DFT results

Crystal	Space group	Case	Theory	Remark	Result
LaPdCuSn2(010)	P21/m	11.1 Å thin film	DFT-r2SCAN	-	mean distance to the nearest neighbour 2.745 Å; distance between the film's outermost nuclei 9.529 Å; shortest distance between two atoms 2.545 Å
V-phase Sc2AlSi2(100)	-	9.8 Å thin film	DFT-r2SCAN	-	mean distance to the nearest neighbour 2.554 Å; distance between the film's outermost nuclei 8.582 Å; shortest distance between two atoms 2.344 Å
ordered Zr0.5Ti0.5NiGe(11-20)	R3m	6.0 Å thin film	DFT-r2SCAN	-	mean distance to the nearest neighbour 2.400 Å; distance between the film's outermost nuclei 4.188 Å; shortest distance between two atoms 2.346 Å
Cu7In6(10-11)	R-3m	8.9 Å thin film	DFT-r2SCAN	-	mean distance to the nearest neighbour 2.589 Å; distance between the film's outermost nuclei 8.441 Å; shortest distance between two atoms 2.440 Å
ordered AgIn0.5Ga0.5SeTe(100)	C2	12.5 Å thin film	DFT-HSE06	-	mean distance to the nearest neighbour 2.543 Å; distance between the film's outermost nuclei 13.52 Å; shortest distance between two atoms 2.413 Å
Ti5CrRh4(110)	P4/mmm	6.3 Å thin film	DFT-PBEsol	-	mean distance to the nearest neighbour 2.583 Å; distance between the film's outermost nuclei 4.552 Å; shortest distance between two atoms 2.518 Å
VCo4Al5(101)	P4/mmm	11.0 Å thin film	DFT-PBEsol	-	mean distance to the nearest neighbour 2.422 Å; distance between the film's outermost nuclei 10.57 Å; shortest distance between two atoms 2.368 Å
Au2Sn(101)	I4/mmm	10.2 Å thin film	DFT-r2SCAN	-	mean distance to the nearest neighbour 2.782 Å; distance between the film's outermost nuclei 8.653 Å; shortest distance between two atoms 2.729 Å
LaScP2(10-10)	R-3m	11.5 Å thin film	DFT-PBEsol	-	mean distance to the nearest neighbour 2.605 Å; distance between the film's outermost nuclei 10.56 Å; shortest distance between two atoms 2.274 Å
Cs2Po5(001)	C2/m	15.9 Å thin film	DFT-r2SCAN	-	mean distance to the nearest neighbour 3.316 Å; distance between the film's outermost nuclei 14.23 Å; shortest distance between two atoms 3.034 Å
CoNi2Zn(110)	P4/mmm	3.6 Å thin film	DFT-r2SCAN	-	mean distance to the nearest neighbour 2.399 Å; distance between the film's outermost nuclei 2.116 Å; shortest distance between two atoms 2.365 Å
RhInBi	F-43m	(110) surface, 16.0 Å film	DFT-r2SCAN	-	mean distance to the nearest neighbour 2.761 Å; distance between the film's outermost nuclei 14.01 Å; shortest distance between two atoms 2.647 Å
V5Se4(110)	I4/m	6.5 Å thin film	DFT-r2SCAN	doubtful	mean distance to the nearest neighbour 2.484 Å; distance between the film's outermost nuclei 4.584 Å; shortest distance between two atoms 2.461 Å
LaNiCuSi2	-	(100)-cut slab, film thickness ~8 Å, plane indexed on the ordered lattice, Au replacing the outermost Cu atoms	DFT-PBEsol	-	mean distance to the nearest neighbour 2.485 Å; height between the outermost atoms 6.290 Å; distance from a replaced site to the nearest atom of the rest of the film 2.440 Å
YIr2P2	P4/nmm	(100) surface, 8.2 Å film	DFT-r2SCAN	-	mean distance to the nearest neighbour 2.451 Å; distance between the film's outermost nuclei 6.684 Å; shortest distance between two atoms 2.282 Å
NiCu4Al2(11-20)	R3m	5.3 Å thin film	DFT-r2SCAN	-	mean distance to the nearest neighbour 2.408 Å; distance between the film's outermost nuclei 4.198 Å; shortest distance between two atoms 2.297 Å
CsInBr3(110)	Fm-3m	8.0 Å thin film	DFT-HSE06	-	mean distance to the nearest neighbour 2.915 Å; distance between the film's outermost nuclei 7.108 Å; shortest distance between two atoms 2.593 Å
CaRhN	P4/mmm	(110) surface, 5.0 Å film	DFT-r2SCAN	-	mean distance to the nearest neighbour 2.079 Å; distance between the film's outermost nuclei 2.530 Å; shortest distance between two atoms 1.874 Å
CoAl(11-20)	P3m1	4.0 Å thin film	DFT-r2SCAN	-	mean distance to the nearest neighbour 2.400 Å; distance between the film's outermost nuclei 2.933 Å; shortest distance between two atoms 2.214 Å
Ta3V(110)	Fm-3m	9.1 Å thin film	DFT-r2SCAN	-	mean distance to the nearest neighbour 2.688 Å; distance between the film's outermost nuclei 6.792 Å; shortest distance between two atoms 2.642 Å
La6GaSn2	-	(10-10)-cut slab, film thickness ~7 Å, plane indexed on the ordered lattice, Ce replacing the outermost La atoms	DFT-PBEsol	-	mean distance to the nearest neighbour 3.098 Å; height between the outermost atoms 4.894 Å; distance from a replaced site to the nearest atom of the rest of the film 3.123 Å
Pd7GaAs2(100)	I4/mmm	5.9 Å thin film	DFT-r2SCAN	-	mean distance to the nearest neighbour 2.502 Å; distance between the film's outermost nuclei 4.197 Å; shortest distance between two atoms 2.436 Å
Sc4PtAu2Zn(11-20)	R-3m	4.7 Å thin film	DFT-r2SCAN	-	mean distance to the nearest neighbour 2.698 Å; distance between the film's outermost nuclei 2.609 Å; shortest distance between two atoms 2.639 Å
ordered Sr0.2Ca0.8O(010)	C2/m	3.4 Å thin film	DFT-HSE06	-	mean distance to the nearest neighbour 2.156 Å; distance between the film's outermost nuclei 2.106 Å; shortest distance between two atoms 2.139 Å
Ni5SnAs2	-	(001)-cut slab, film thickness ~11 Å, plane indexed on the ordered lattice, Bi replacing the outermost As atoms	DFT-PBEsol	-	mean distance to the nearest neighbour 2.405 Å; height between the outermost atoms 11.03 Å; distance from a replaced site to the nearest atom of the rest of the film 2.675 Å
BaAu2Al3(110)	C2/m	12.5 Å thin film	DFT-r2SCAN	-	mean distance to the nearest neighbour 2.683 Å; distance between the film's outermost nuclei 11.89 Å; shortest distance between two atoms 2.470 Å
Ag2PdO2(110)	C2/m	11.3 Å thin film	DFT-HSE06	-	mean distance to the nearest neighbour 2.073 Å; distance between the film's outermost nuclei 10.44 Å; shortest distance between two atoms 1.898 Å
ordered Cd0.25Hg0.5Zn0.25S(100)	I-42m	11.5 Å thin film	DFT-HSE06	-	mean distance to the nearest neighbour 2.368 Å; distance between the film's outermost nuclei 11.87 Å; shortest distance between two atoms 2.259 Å
Ca2CuGe2(010)	C2/m	8.6 Å thin film	DFT-PBEsol	-	mean distance to the nearest neighbour 2.643 Å; distance between the film's outermost nuclei 6.596 Å; shortest distance between two atoms 2.380 Å
Nb4GaSb2	I4/mcm	(101) surface, 8.9 Å film	DFT-r2SCAN	-	mean distance to the nearest neighbour 2.673 Å; distance between the film's outermost nuclei 7.878 Å; shortest distance between two atoms 2.532 Å
HgP2(001)	P43212	14.7 Å thin film	DFT-HSE06	-	mean distance to the nearest neighbour 2.282 Å; distance between the film's outermost nuclei 12.60 Å; shortest distance between two atoms 2.172 Å
SrAg2SnS4	I222	-	DFT-r2SCAN	doubtful: two programs disagree under PBEsol	mean distance to the nearest neighbour 2.521 Å; lattice constant c 7.833 Å